Relaxed structures from a DFT study of interstitial H at the (-111) twin boundary in monoclinic HfO2

They can include metastable forms and reference structures, such as a clean host or a free molecule. Learned potentials proposed many of the starting structures, and made any amorphous part.

A periodic cell (1 H, 120 Hf and 240 O atoms, charge -1), relaxed in r2SCAN:
361
Lattice="10.2331 -6.5272 0 9.9524 6.5272 0 3.0351 1.2752 31.4417" pbc="T T T"
O 6.12 -0.469 0.094
O 12.848 -0.47 0.094
O 9.344 6.059 0.093
O 7.759 -3.908 0.322
O 4.254 2.619 0.322
O 10.981 2.62 0.322
O 4.01 -1.751 0.519
O 10.738 -1.751 0.52
O 17.466 -1.752 0.516
Hf 4.185 0.41 0.58
Hf 10.912 0.409 0.579
Hf 17.643 0.41 0.578
Hf 6.02 -2.557 0.791
Hf 12.747 -2.558 0.791
Hf 9.243 3.97 0.789
Hf 9.535 -3.248 1.19
Hf 6.031 3.278 1.189
Hf 12.76 3.278 1.187
O 11.456 -4.118 1.284
Hf 1.007 0.368 1.303
Hf 7.735 0.368 1.304
Hf 14.464 0.367 1.302
O 7.952 2.41 1.283
O 14.681 2.409 1.284
O 7.949 -1.793 1.633
O 14.677 -1.794 1.632
O 11.173 4.734 1.631
O 9.256 -5.268 1.881
O 5.751 1.259 1.883
O 12.479 1.259 1.879
O 2.968 0.449 2.201
O 9.695 0.448 2.2
O 16.426 0.446 2.198
O 5.741 -2.109 2.842
O 12.469 -2.112 2.843
O 8.965 4.417 2.839
O 9.693 -2.947 3.227
O 6.188 3.58 3.225
O 12.915 3.58 3.224
O 0.769 0.156 3.468
O 7.497 0.155 3.47
O 14.226 0.155 3.467
Hf 7.677 -2.032 3.761
Hf 14.405 -2.033 3.759
Hf 10.903 4.495 3.758
O 7.52 -4.073 3.874
O 4.017 2.455 3.879
O 10.742 2.455 3.874
Hf 9.47 -4.99 4.033
Hf 5.965 1.539 4.036
Hf 12.691 1.537 4.029
Hf 2.722 0.895 4.208
Hf 9.448 0.896 4.207
Hf 16.18 0.895 4.202
O 4.67 0.009 4.369
O 11.395 0.008 4.365
O 18.127 0.008 4.366
Hf 4.48 -2.022 4.457
Hf 11.209 -2.024 4.459
Hf 7.706 4.501 4.455
O 11.444 -4.215 4.764
O 7.934 2.312 4.766
O 14.666 2.312 4.76
O 9.219 -1.133 4.96
O 15.948 -1.133 4.955
O 12.444 5.395 4.954
O 6.403 -1.922 5.345
O 13.132 -1.917 5.345
O 9.627 4.605 5.341
O 9.263 -4.536 6.014
O 5.755 1.988 6.022
O 12.483 1.988 6.01
O 2.956 1.166 6.387
O 9.679 1.166 6.384
O 16.411 1.163 6.377
O 10.962 -2.254 6.602
O 7.457 4.275 6.598
O 14.184 4.279 6.599
Hf 11.201 -4.446 6.918
Hf 7.685 2.08 6.926
Hf 14.422 2.08 6.906
O 7.503 0.044 7.022
O 14.234 0.046 7.026
O 10.726 6.574 7.014
Hf 2.722 -0.842 7.173
Hf 9.448 -0.846 7.171
Hf 16.182 -0.847 7.162
Hf 6.204 -1.508 7.358
Hf 12.935 -1.51 7.357
Hf 9.428 5.021 7.351
O 8.153 -2.403 7.47
O 14.883 -2.401 7.465
O 11.374 4.126 7.466
Hf 4.464 2.094 7.616
Hf 11.184 2.093 7.598
Hf 17.918 2.09 7.599
O 4.702 -0.099 7.913
O 11.426 -0.102 7.903
O 18.158 -0.098 7.901
O 12.711 -3.526 8.119
O 9.2 3.005 8.114
O 15.931 2.999 8.105
O 9.903 -4.338 8.489
O 6.398 2.188 8.504
O 13.124 2.198 8.474
O 2.513 -0.425 9.148
O 9.243 -0.43 9.16
O 15.989 -0.444 9.151
O 6.448 -1.24 9.532
O 13.176 -1.236 9.534
O 9.658 5.301 9.528
O 10.948 1.865 9.733
O 17.674 1.862 9.733
O 4.22 1.862 9.752
O 10.997 -2.365 10.148
Hf 4.461 -0.318 10.068
Hf 11.16 -0.338 10.055
Hf 17.916 -0.334 10.067
O 14.219 4.171 10.149
O 7.485 4.158 10.165
Hf 12.94 -3.248 10.325
Hf 9.425 3.279 10.309
Hf 16.167 3.27 10.302
Hf 9.693 -3.909 10.497
Hf 6.194 2.596 10.542
Hf 12.919 2.639 10.47
O 11.643 -4.801 10.615
O 8.154 1.713 10.624
O 14.861 1.709 10.592
Hf 14.711 -0.331 10.742
Hf 7.952 -0.314 10.778
Hf 11.173 6.222 10.753
O 8.177 -2.504 11.032
O 11.385 4.027 11.024
O 14.902 -2.52 11.053
O 5.977 0.566 11.294
O 12.697 0.582 11.258
O 19.421 0.601 11.282
O 3.148 -0.2 11.615
O 16.634 -0.225 11.644
O 9.918 -0.242 11.659
O 12.714 -2.809 12.32
O 9.193 3.724 12.301
O 15.954 3.657 12.29
O 9.925 -3.601 12.64
O 13.145 2.898 12.599
O 6.408 2.896 12.665
O 7.733 -0.558 12.892
O 14.442 -0.57 12.855
O 10.926 5.976 12.881
Hf 7.957 -2.718 13.191
Hf 14.681 -2.741 13.226
O 10.949 1.76 13.209
O 17.671 1.771 13.213
Hf 11.126 3.797 13.181
Hf 12.865 0.873 13.292
O 4.232 1.752 13.272
Hf 19.591 0.926 13.448
Hf 2.917 0.2 13.648
Hf 6.138 0.839 13.552
Hf 9.652 0.218 13.715
Hf 16.384 0.201 13.696
O 4.823 -0.725 13.751
Hf 11.492 -2.762 13.941
O 18.363 -0.63 13.905
Hf 14.712 3.747 13.881
Hf 7.964 3.77 13.932
O 11.657 -0.603 13.977
O 11.532 -4.927 14.131
O 7.999 1.618 14.146
O 14.618 1.521 14.194
O 16.265 -1.852 14.419
O 12.731 4.607 14.382
O 9.539 -1.896 14.468
O 6.687 -2.456 14.742
O 13.393 -2.495 14.799
O 9.901 4.008 14.78
O 19.345 1.649 15.53
O 3.129 0.938 15.57
O 9.815 1.005 15.582
O 16.539 1.047 15.563
O 12.539 2.1 15.82
O 5.798 2.237 15.789
O 11.415 -3.16 16.136
O 7.939 3.427 16.129
O 14.655 3.444 16.056
O 11.209 5.69 16.202
O 14.742 -0.803 16.274
Hf 7.772 1.219 16.308
Hf 11.426 -5.311 16.356
Hf 14.611 1.287 16.397
Hf 12.65 4.191 16.397
Hf 16.213 -2.288 16.582
Hf 9.539 -2.229 16.629
Hf 6.225 -1.58 16.618
O 8.177 -0.813 16.572
Hf 12.938 -1.715 16.783
Hf 9.398 4.804 16.792
O 10.997 -0.846 17.017
O 17.688 -0.846 16.985
Hf 4.445 1.212 17.042
Hf 17.895 1.206 17.017
O 4.169 -0.895 17.089
Hf 11.099 1.222 17.076
O 17.67 3.34 17.289
O 14.353 -3.127 17.393
O 10.92 3.431 17.416
O 13.064 0.364 17.611
O 19.823 0.353 17.641
O 6.329 0.431 17.694
O 12.634 -5.199 17.986
O 9.135 1.339 18.008
O 15.855 1.348 17.988
H 13.656 4.703 18.299
O 13.196 3.831 18.548
O 9.859 -2.841 18.58
O 6.33 3.69 18.57
O 12.647 -1.999 18.949
O 9.139 4.519 18.938
O 15.902 4.513 18.957
O 18.068 1.432 19.216
O 11.376 1.488 19.246
O 4.592 1.446 19.258
Hf 7.893 -2.902 19.448
Hf 14.609 -2.905 19.509
Hf 11.087 3.632 19.544
O 8.101 -0.86 19.631
O 14.823 -0.848 19.577
O 11.33 5.662 19.591
Hf 6.13 0.017 19.743
Hf 12.859 0.037 19.737
Hf 19.585 0.039 19.739
Hf 2.639 0.721 19.933
Hf 9.348 0.719 19.913
Hf 16.105 0.703 19.921
O 14.152 1.6 20.113
O 20.872 1.578 20.143
Hf 11.121 -2.906 20.178
O 7.411 1.58 20.177
Hf 7.602 3.611 20.163
Hf 14.457 3.6 20.271
O 10.888 -0.712 20.478
O 17.618 -0.729 20.485
O 14.112 5.783 20.489
O 13.097 -3.794 20.731
O 9.603 2.748 20.727
O 16.361 2.712 20.742
O 9.175 -2.997 21.07
O 15.907 -2.967 21.087
O 12.447 3.526 21.066
O 13.07 -0.424 21.74
O 19.798 -0.444 21.744
O 6.33 -0.439 21.767
O 9.143 0.414 22.142
O 15.87 0.402 22.119
O 12.366 6.937 22.125
O 11.356 -2.686 22.334
O 7.852 3.829 22.336
O 14.613 3.827 22.36
Hf 4.396 -0.488 22.641
Hf 11.116 -0.498 22.625
Hf 17.852 -0.517 22.628
O 4.583 1.541 22.732
O 11.316 1.539 22.734
O 18.049 1.523 22.749
Hf 12.86 -4.099 22.899
Hf 9.355 2.421 22.902
Hf 16.114 2.402 22.927
Hf 9.388 -3.444 23.052
Hf 5.884 3.082 23.067
Hf 12.611 3.075 23.065
O 10.664 3.97 23.235
O 14.157 -2.554 23.252
Hf 7.627 -0.513 23.329
Hf 14.352 -0.514 23.324
O 17.389 3.967 23.259
Hf 10.852 6.012 23.324
O 7.388 1.674 23.643
O 14.125 1.671 23.641
O 20.848 1.676 23.633
O 9.615 -1.437 23.849
O 12.84 5.089 23.847
O 16.341 -1.434 23.852
O 5.676 -0.564 24.236
O 12.406 -0.571 24.221
O 19.14 -0.585 24.223
O 13.067 -4.588 24.891
O 16.294 1.933 24.906
O 9.562 1.95 24.893
O 5.643 2.765 25.253
O 12.373 2.763 25.25
O 19.104 2.761 25.254
O 7.866 -0.3 25.485
O 14.591 -0.3 25.483
O 11.089 6.227 25.48
O 11.345 -2.608 25.811
Hf 7.621 1.883 25.801
Hf 14.35 1.881 25.805
Hf 21.079 1.882 25.796
O 7.837 3.919 25.816
O 14.569 3.918 25.813
Hf 9.383 -1.744 26.012
Hf 16.11 -1.741 26.016
Hf 12.608 4.785 26.014
Hf 5.894 -1.061 26.21
Hf 12.62 -1.06 26.202
Hf 19.35 -1.062 26.205
O 10.651 -0.183 26.396
O 17.381 -0.184 26.402
O 13.873 6.343 26.404
Hf 4.127 1.864 26.455
Hf 10.856 1.864 26.455
Hf 17.594 1.864 26.464
O 14.135 -2.475 26.727
O 10.632 4.053 26.726
O 17.36 4.05 26.728
O 6.101 0.967 27.033
O 12.83 0.967 27.032
O 19.561 0.964 27.033
O 12.398 -4.706 27.409
O 8.896 1.82 27.411
O 15.624 1.822 27.415
O 9.629 -2.419 27.949
O 12.853 4.106 27.949
O 16.356 -2.419 27.951
O 12.406 -1.384 28.346
O 8.902 5.14 28.349
O 15.631 5.142 28.35
O 4.366 2.068 28.588
O 11.095 2.068 28.588
O 17.826 2.068 28.592
Hf 14.318 -2.275 28.886
Hf 10.814 4.25 28.886
Hf 17.543 4.252 28.888
O 7.798 -0.208 28.971
O 14.527 -0.208 28.972
O 11.023 6.318 28.97
Hf 5.806 0.653 29.171
Hf 12.535 0.653 29.17
Hf 19.265 0.65 29.172
Hf 9.234 1.245 29.381
Hf 15.962 1.244 29.383
Hf 22.69 1.245 29.379
Hf 10.856 -2.321 29.545
Hf 17.583 -2.322 29.547
Hf 14.079 4.205 29.546
O 10.703 -0.248 29.696
O 17.431 -0.249 29.697
O 13.926 6.279 29.697
O 7.278 2.047 29.832
O 14.007 2.047 29.833
O 20.735 2.047 29.831
O 12.88 -3.125 30.145
O 9.377 3.401 30.147
O 16.106 3.404 30.15
O 8.909 -2.12 30.37
O 15.636 -2.12 30.37
O 12.132 4.406 30.369
O 5.312 1.434 31.176
O 12.039 1.434 31.176
O 18.769 1.434 31.175

A periodic cell (120 Hf and 240 O atoms), relaxed in r2SCAN:
360
Lattice="10.2331 -6.5272 0 9.9524 6.5272 0 3.0351 1.2752 31.4417" pbc="T T T"
O 6.122 -0.469 0.093
O 12.851 -0.468 0.093
O 9.347 6.059 0.093
O 7.764 -3.908 0.32
O 4.258 2.619 0.32
O 10.988 2.619 0.319
O 4.014 -1.752 0.522
O 10.742 -1.752 0.521
O 17.471 -1.752 0.522
Hf 4.187 0.41 0.577
Hf 10.917 0.41 0.576
Hf 17.645 0.41 0.576
Hf 6.021 -2.559 0.788
Hf 12.75 -2.559 0.786
Hf 9.246 3.969 0.788
Hf 9.538 -3.247 1.19
Hf 6.034 3.28 1.189
Hf 12.762 3.281 1.192
O 11.459 -4.117 1.286
Hf 1.01 0.368 1.302
Hf 7.738 0.368 1.301
Hf 14.466 0.368 1.301
O 7.955 2.41 1.287
O 14.683 2.41 1.287
O 7.95 -1.793 1.635
O 14.68 -1.793 1.634
O 11.175 4.734 1.635
O 9.258 -5.266 1.886
O 5.753 1.261 1.884
O 12.482 1.261 1.885
O 2.972 0.448 2.202
O 9.701 0.447 2.201
O 16.429 0.449 2.201
O 5.745 -2.109 2.847
O 12.475 -2.108 2.845
O 8.97 4.42 2.847
O 9.696 -2.941 3.23
O 6.191 3.586 3.229
O 12.919 3.587 3.231
O 0.774 0.159 3.473
O 7.502 0.159 3.471
O 14.23 0.159 3.471
Hf 7.681 -2.028 3.759
Hf 14.412 -2.028 3.758
Hf 10.907 4.5 3.761
O 7.525 -4.068 3.881
O 4.02 2.459 3.88
O 10.748 2.459 3.879
Hf 9.474 -4.985 4.033
Hf 5.969 1.542 4.031
Hf 12.698 1.541 4.031
Hf 2.726 0.899 4.203
Hf 9.456 0.9 4.2
Hf 16.184 0.9 4.201
O 4.673 0.014 4.375
O 11.402 0.013 4.375
O 18.131 0.014 4.376
Hf 4.486 -2.019 4.459
Hf 11.216 -2.021 4.455
Hf 7.712 4.508 4.456
O 11.446 -4.211 4.769
O 7.942 2.316 4.767
O 14.67 2.316 4.768
O 9.223 -1.126 4.966
O 15.953 -1.126 4.964
O 12.447 5.402 4.969
O 13.139 -1.918 5.349
O 6.41 -1.915 5.352
O 9.635 4.609 5.353
O 9.267 -4.529 6.024
O 5.762 1.996 6.021
O 12.49 2 6.021
O 2.957 1.178 6.392
O 9.687 1.176 6.389
O 16.417 1.177 6.391
O 10.967 -2.245 6.605
O 7.463 4.283 6.606
O 14.19 4.284 6.608
Hf 11.204 -4.437 6.919
Hf 7.701 2.09 6.913
Hf 14.43 2.09 6.914
O 7.511 0.055 7.033
O 14.239 0.055 7.025
O 10.734 6.581 7.03
Hf 2.727 -0.835 7.172
Hf 9.459 -0.838 7.16
Hf 16.189 -0.836 7.162
Hf 6.212 -1.498 7.356
Hf 12.942 -1.498 7.352
Hf 9.436 5.028 7.357
O 8.16 -2.39 7.484
O 14.888 -2.389 7.482
O 11.385 4.136 7.489
Hf 4.465 2.104 7.603
Hf 11.194 2.101 7.603
Hf 17.924 2.102 7.605
O 4.701 -0.091 7.913
O 11.432 -0.091 7.91
O 18.166 -0.09 7.913
O 12.713 -3.512 8.127
O 9.209 3.013 8.124
O 15.937 3.014 8.126
O 9.91 -4.333 8.502
O 6.405 2.199 8.493
O 13.134 2.191 8.494
O 2.522 -0.412 9.172
O 9.265 -0.422 9.166
O 15.989 -0.415 9.156
O 6.449 -1.21 9.548
O 13.175 -1.212 9.543
O 9.676 5.314 9.551
O 4.228 1.877 9.748
O 17.679 1.876 9.749
O 10.956 1.878 9.75
Hf 4.448 -0.314 10.058
Hf 11.185 -0.325 10.061
Hf 17.927 -0.308 10.068
O 7.499 4.181 10.148
O 14.22 4.18 10.135
O 10.998 -2.353 10.155
Hf 12.944 -3.234 10.317
Hf 9.443 3.291 10.317
Hf 16.168 3.292 10.313
Hf 9.7 -3.899 10.503
Hf 6.202 2.653 10.483
Hf 12.924 2.654 10.484
O 11.66 -4.792 10.645
O 8.149 1.728 10.63
O 14.872 1.735 10.637
Hf 14.717 -0.307 10.744
Hf 7.991 -0.31 10.754
Hf 11.19 6.229 10.78
O 8.173 -2.497 11.043
O 14.901 -2.495 11.047
O 11.396 4.041 11.052
O 5.979 0.604 11.282
O 12.703 0.603 11.283
O 19.432 0.609 11.294
O 16.636 -0.228 11.646
O 3.196 -0.227 11.671
O 9.933 -0.227 11.678
O 12.706 -2.758 12.314
O 9.21 3.713 12.318
O 15.923 3.755 12.309
O 6.426 2.932 12.629
O 13.144 2.929 12.628
O 9.912 -3.596 12.653
O 7.733 -0.542 12.879
O 14.448 -0.544 12.88
O 10.942 5.989 12.909
Hf 7.936 -2.705 13.207
Hf 14.664 -2.703 13.218
O 4.232 1.787 13.227
O 10.948 1.783 13.242
O 17.651 1.787 13.203
Hf 11.166 3.832 13.218
Hf 6.15 0.908 13.316
Hf 12.867 0.909 13.318
Hf 19.59 0.937 13.45
Hf 2.941 0.227 13.709
Hf 9.657 0.233 13.733
Hf 16.382 0.214 13.693
Hf 11.483 -2.749 13.929
O 18.343 -0.63 13.883
Hf 7.982 3.793 13.93
Hf 14.716 3.781 13.935
O 4.952 -0.581 13.99
O 11.661 -0.575 14.023
O 11.53 -4.913 14.135
O 7.918 1.563 14.21
O 14.634 1.575 14.196
O 16.261 -1.881 14.432
O 12.795 4.661 14.423
O 9.547 -1.882 14.456
O 6.674 -2.486 14.777
O 13.379 -2.506 14.801
O 9.892 4.06 14.785
O 19.328 1.612 15.521
O 3.107 1.039 15.595
O 16.535 1.034 15.567
O 9.822 1.065 15.603
O 5.842 2.092 15.84
O 12.573 2.105 15.826
O 11.349 -3.116 16.13
O 7.944 3.436 16.128
O 14.683 3.417 16.133
O 8.015 -0.771 16.255
O 14.738 -0.82 16.274
O 11.256 5.708 16.259
Hf 11.405 -5.293 16.373
Hf 7.864 1.3 16.421
Hf 14.605 1.265 16.406
Hf 16.212 -2.306 16.578
Hf 9.525 -2.142 16.624
Hf 12.732 4.228 16.581
Hf 6.2 -1.716 16.778
Hf 12.923 -1.715 16.787
Hf 9.421 4.829 16.795
O 4.225 -0.855 16.985
O 17.666 -0.85 16.989
Hf 17.885 1.188 17.024
O 10.933 -0.802 17.06
Hf 4.413 1.216 17.085
Hf 11.145 1.275 17.08
O 7.712 -3.144 17.299
O 14.351 -3.122 17.376
O 10.861 3.42 17.382
O 6.327 0.333 17.614
O 13.05 0.339 17.599
O 19.804 0.352 17.641
O 12.612 -5.174 18.007
O 9.099 1.392 18.017
O 15.849 1.36 17.989
O 9.851 -2.866 18.551
O 6.332 3.655 18.552
O 13.064 3.661 18.555
O 12.634 -2.015 18.928
O 9.13 4.518 18.933
O 15.886 4.482 18.901
O 4.605 1.427 19.239
O 11.331 1.436 19.238
O 18.058 1.427 19.212
Hf 7.895 -2.936 19.482
Hf 14.61 -2.911 19.51
O 8.098 -0.869 19.534
Hf 11.106 3.623 19.518
O 14.815 -0.863 19.554
O 11.313 5.664 19.574
Hf 6.129 0.007 19.744
Hf 12.845 0.015 19.745
Hf 19.574 0.023 19.752
Hf 2.629 0.696 19.942
Hf 9.356 0.697 19.943
Hf 16.088 0.695 19.931
O 14.128 1.56 20.133
Hf 11.119 -2.928 20.165
O 7.393 1.557 20.152
O 20.856 1.564 20.16
Hf 7.61 3.599 20.161
Hf 14.346 3.595 20.157
O 10.877 -0.743 20.477
O 17.606 -0.742 20.477
O 14.112 5.773 20.466
O 13.097 -3.809 20.713
O 9.588 2.719 20.715
O 16.325 2.712 20.706
O 9.17 -2.987 21.064
O 15.906 -2.981 21.072
O 12.408 3.538 21.073
O 6.341 -0.479 21.731
O 13.063 -0.468 21.732
O 19.791 -0.474 21.741
O 9.131 0.39 22.109
O 15.859 0.389 22.107
O 12.361 6.913 22.111
O 11.349 -2.715 22.324
O 7.846 3.812 22.325
O 14.58 3.809 22.32
Hf 11.116 -0.525 22.628
Hf 17.845 -0.528 22.629
Hf 14.344 5.996 22.624
O 4.584 1.513 22.708
O 11.309 1.516 22.711
O 18.04 1.514 22.707
Hf 12.861 -4.122 22.895
Hf 9.355 2.408 22.896
Hf 16.086 2.405 22.892
Hf 9.383 -3.468 23.057
Hf 5.879 3.058 23.061
Hf 12.61 3.058 23.062
O 14.156 -2.577 23.239
O 17.382 3.949 23.242
O 10.653 3.95 23.243
Hf 7.624 -0.536 23.324
Hf 14.352 -0.534 23.322
Hf 10.847 5.992 23.324
O 7.387 1.652 23.628
O 14.116 1.653 23.627
O 20.845 1.653 23.626
O 16.334 -1.45 23.84
O 9.607 -1.449 23.838
O 12.835 5.075 23.839
O 5.677 -0.593 24.212
O 12.405 -0.592 24.214
O 19.132 -0.59 24.217
O 13.066 -4.601 24.882
O 9.561 1.926 24.883
O 16.29 1.924 24.88
O 12.371 2.75 25.241
O 5.642 2.75 25.24
O 19.1 2.75 25.238
O 7.86 -0.316 25.474
O 14.588 -0.316 25.473
O 11.085 6.211 25.474
O 11.341 -2.622 25.805
Hf 7.622 1.867 25.794
Hf 14.352 1.867 25.793
Hf 21.079 1.867 25.792
O 7.836 3.905 25.806
O 14.566 3.905 25.806
Hf 9.382 -1.757 26.011
Hf 16.11 -1.756 26.012
Hf 12.606 4.771 26.011
Hf 5.891 -1.075 26.202
Hf 12.619 -1.074 26.202
Hf 19.347 -1.075 26.203
O 10.65 -0.196 26.388
O 17.378 -0.196 26.391
Hf 17.584 1.852 26.449
O 13.874 6.331 26.388
Hf 4.127 1.852 26.45
Hf 10.855 1.852 26.451
O 14.135 -2.488 26.721
O 10.631 4.039 26.722
O 17.359 4.038 26.721
O 6.1 0.956 27.024
O 12.829 0.956 27.024
O 19.557 0.956 27.023
O 12.4 -4.721 27.402
O 8.895 1.806 27.403
O 15.624 1.806 27.401
O 9.629 -2.425 27.946
O 16.357 -2.426 27.946
O 12.853 4.102 27.946
O 12.407 -1.392 28.341
O 8.902 5.135 28.342
O 15.631 5.135 28.341
O 4.367 2.06 28.583
O 11.095 2.06 28.583
O 17.824 2.06 28.582
Hf 14.32 -2.282 28.883
Hf 10.816 4.245 28.883
Hf 17.544 4.244 28.882
O 7.798 -0.215 28.97
O 14.526 -0.215 28.969
O 11.022 6.313 28.969
Hf 5.808 0.648 29.166
Hf 12.536 0.647 29.166
Hf 19.264 0.648 29.166
Hf 9.234 1.238 29.378
Hf 15.963 1.238 29.377
Hf 22.691 1.238 29.377
Hf 10.857 -2.327 29.544
Hf 17.586 -2.327 29.544
Hf 14.082 4.201 29.544
O 10.706 -0.254 29.696
O 17.434 -0.253 29.696
O 13.93 6.274 29.696
O 7.28 2.043 29.829
O 14.008 2.042 29.828
O 20.736 2.043 29.828
O 12.883 -3.131 30.14
O 9.379 3.397 30.143
O 16.107 3.395 30.139
O 8.909 -2.124 30.369
O 15.637 -2.124 30.368
O 12.134 4.404 30.369
O 5.314 1.432 31.176
O 12.043 1.432 31.175
O 18.771 1.432 31.175
